Formula  System  Functional  Remark  Ruthenium 3d5/2 electron binding energy below the Fermi level after calibration against a single experimental peak [eV]  Ru 3d5/2 binding energy shift relative to the substrate peak [eV]  ΔBE_initial(Ru 3d5/2) vs. substrate peak [eV]  Screening component of the substrate-referenced ruthenium 3d5/2 binding-energy shift [eV]
adsorbate-free Ru(0001)  surface Ru atom (bonded to 9 Ru, and to F of the adsorbate; level with the adsorbate-free surface's top heavy atom; one of 4 alike) beside intact adsorbed WF6, adsorbed at an areal density of 0.99/nm²  r2SCAN ΔSCF on r2SCAN+rVV10 geometries  its lab check passed, but had no case like this  279.78  -0.21  -0.14  -0.07